Calculated properties

Task: estimate the MACE-MPA-0 (machine-learned potential) result for ZrHfSrBaO$_{6}$ (No. 47) (remark: doubtful: the cell and its end members may not have kept one structure).
Answer: mixing energy relative to Ba$_{2}$HfZrO$_{6}$ and Sr$_{2}$HfZrO$_{6}$ in the P4/mmm structure 1.808 meV atom⁻¹